DFT results

We ran r²SCAN+D3(BJ) on a 2D slab of gallium monosulfide (GaS) (using the GaSe cell parameters) and found that its electron affinity is 4.29 eV.
We ran GGA-PBE on a 2D slab of SnZrN2Cl2 and found that its electron affinity is 5.59 eV.
When a sheet of WSe2 (on the lattice of WS2) is calculated with DFT-LDA, the electron affinity is 3.78 eV.
When a sheet of GeSc2Te4 is calculated with SCAN, the electron affinity is 4.51 eV.
When a 2D slab of molybdenum(IV) selenide (MoSe2) is calculated with GGA-PBE, the electron affinity is 3.89 eV.
When a 2D slab of MoSeTe (biaxial in-plane strain ε = +2.4%) is calculated with DFT-LDA (remark: doubtful), the electron affinity is 4.64 eV.
We ran GGA-PBE on a 2D slab of Ga5InTe5Se (biaxial in-plane strain ε = +0.75%) (remark: doubtful) and found that its electron affinity is 4.06 eV.
We ran HSE06@PBE on a 2D slab of CdSeMoO6 and found that its electron affinity is 4.59 eV.
When a sheet of Al6Se5S is calculated with PBE0@PBE, the electron affinity is 3.36 eV.
We ran GGA-PBEsol on a 2D slab of SnGeSb4Te8 (biaxial in-plane strain ε = +1%) and found that its electron affinity is 4.36 eV.
We ran HSE06 hybrid DFT on a 2D slab of GaFeO2Br2 (remark: doubtful) and found that its electron affinity is 4.87 eV.
We ran r2SCAN meta-GGA on a sheet of Y2Sb4Te9 and found that its electron affinity is 4.19 eV.
When a 2D slab of bismuth(III) chloride (BiCl3) is calculated with GGA-PBE, the electron affinity is 4.44 eV.
We ran DFT-LDA on a 2D slab of lead monoselenide (PbSe) and found that its electron affinity is 3.48 eV.
When a 2D slab of BiSbTe3 is calculated with GGA-PBE, the electron affinity is 4.45 eV.
When a sheet of WMoS4 is calculated with HSEsol, the electron affinity is 4.10 eV.
When a 2D slab of ZrHfSe4 (+3% uniaxial strain along the shortest lattice vector) is calculated with DFT-LDA, the electron affinity is 5.36 eV.
We ran GGA-PBEsol on a sheet of GeSb2Te4 (+1.5% biaxial strain in its plane) (remark: doubtful) and found that its electron affinity is 4.44 eV.
When a 2D slab of Sn3Se5S is calculated with revTPSS (remark: doubtful), the electron affinity is 5.31 eV.
We ran WC on a 2D slab of boron monophosphide (BP) and found that its electron affinity is 4.29 eV.
When a 2D slab of BiSb3Se6 (biaxial in-plane strain ε = +2.25%) is calculated with MS2, the electron affinity is 5.18 eV.
We ran GGA-PBEsol on a sheet of InSbTe3 (+3.2% biaxial strain in its plane) (remark: doubtful) and found that its electron affinity is 5.00 eV.
We ran DFT-LDA on a 2D slab of indium(II) telluride (InTe) and found that its electron affinity is 3.98 eV.
When a 2D slab of SnSSe is calculated with GGA-PBEsol (remark: doubtful), the electron affinity is 5.27 eV.